{"formula": "Nb", "sg": "Im-3m", "case": "Ti on Nb's site at the top of the slip by 1/2[1-11] on (110)", "xc": "DFT-r2SCAN", "remark": "not checked against measurements", "ΔE_seg (site adjacent to the fault plane, nearest position, negative = segregation favored) [eV]": -0.103, "change in fault energy per 1% of sites, estimated for a dilute random solid solution [mJ/m²]": -5.6}
{"formula": "the reaction CH2C(O)O* + O* → CHC(O)O* + OH* on Mo(321)", "xc": "rev-vdW-DF2", "remark": "this method missed its lab check", "barrier height from the separately adsorbed reactants [eV]": 1.25}
{"formula": "La-doped polar orthorhombic ZrO2 (Pca2₁) with La on 12.5% of cation sites and charge-compensating vacancies on 3.12% of O sites", "case": "(111) film at 0% biaxial strain, one quasi-random Zr28La4O62 cell", "xc": "DFT-PBEsol", "remark": "not checked against measurements; the polar phase is strongly distorted", "a lattice parameter [Å]": 5.254, "unit-cell dimension along the b axis [Å]": 5.130, "unit-cell parameter c [Å]": 5.187}
{"formula": "gas-phase dissociative ionization e⁻ + InCl2(OEt) → InCl(OEt) + Cl⁺ + 2 e⁻", "xc": "r2SCAN-D4//ωB97X-D3(BJ)", "remark": "not checked against measurements", "0 K thermochemical limit for the reaction [eV]": 16.64}